{"formula": "orthorhombic FeGeO₃", "sg": "Pmma", "case": "with the lattice vectors of CuGeO₃", "xc": "LDA", "computed E_gap [eV]": 0.00}
{"formula": "TiPtZn", "sg": "P4/nmm", "xc": "HSE06", "V/N [Å^3/atom]": 15.8}
{"formula": "cubic ScMnNiPt", "sg": "F4̄3m", "case": "with the lattice vectors of ScMnRhPt", "xc": "PBEsol", "near-Fermi-level density of states (DOS, window half-width ≈ 0.2 eV) [states/eV per atom]": 0.669, "Fermi-surface average of vF [10⁵ m/s]": 4.771, "degree of spin polarisation around EF [%]": -18.47, "maximum atom-resolved spin moment [μ_B]": 3.881}
{"formula": "rhombohedral RbLi₂SbBr₆", "sg": "R3̄", "case": "biaxially strained by +1.6% in the (0001) plane", "xc": "HSE06", "remark": "without LO-TO splitting", "top zone-centre optical mode [cm⁻¹]": 248}
{"formula": "trigonal InGaPAs", "sg": "P3m1", "case": "biaxially strained by +0.8% in the (101̄0) plane", "xc": "PET-OMAD-S (machine-learned potential)", "remark": "without LO-TO splitting", "top zone-centre optical mode [cm⁻¹]": 343}
{"formula": "tetragonal NaHg₂AlS₄", "sg": "I4̄2m", "xc": "r2SCAN", "heat of formation [eV/atom]": -0.82}
{"formula": "orthorhombic In₃Ga₂AlN₆", "sg": "Pmm2", "xc": "PET-OMat-S (machine-learned potential)", "heat of formation [eV/atom]": -0.34}
{"formula": "Ti2GaGe3", "sg": "Amm2", "case": "+2.4% biaxial strain in the (001) plane, other dimensions held", "xc": "HSEsol", "ΔE vs. the undeformed cell [meV/atom]": 19.02, "⟨σ∥⟩ (tension positive) [GPa]": 7.782}
{"formula": "tetragonal Cs₄TlBr₅", "sg": "I4", "case": "biaxially strained by +0.5% in the (001) plane", "xc": "PBEsol", "ΔE vs. the undeformed cell [meV/atom]": 0.232, "⟨σ∥⟩ (tension positive) [GPa]": 0.166}
{"formula": "monoclinic MgCd₂Se₃", "sg": "Cc", "xc": "HSE06", "maximum phonon frequency at Γ (simulation cell) [cm⁻¹]": 283.2, "mixing enthalpy with respect to F4̄3m CdSe and F4̄3m MgSe [meV/atom]": 1.300}
{"formula": "orthorhombic Li₄AuNI₂", "sg": "Immm", "xc": "PBEsol+U", "lowest optical-branch frequency at the BZ center (negative for an imaginary mode) [cm⁻¹]": -136.0}
{"formula": "monoclinic SnPbGe₃Si₃", "sg": "Pm", "case": "biaxially strained by -2% in the (001) plane", "xc": "PBEsol+SOC", "near-Fermi-level density of states (DOS, window half-width ≈ 0.2 eV) [states/eV per atom]": 0.103}
{"formula": "rhombohedral Be₂Hg₂Zn₃Te₇", "sg": "R3m", "xc": "PBEsol0+SOC", "computed Eg^dir [eV]": 1.762}
{"formula": "tetragonal YRh₃P", "sg": "I4mm", "xc": "PBEsol", "heat of formation [eV/atom]": -0.93}
{"formula": "CrB-type TaB", "xc": "HSE03", "lowest optical-branch frequency at the BZ center (negative for an imaginary mode) [cm⁻¹]": 166.1}
{"formula": "HfSi2GeO8", "sg": "Cmm2", "case": "at 1.5 GPa", "xc": "optB88-vdW", "computed Eg^dir [eV]": 2.481}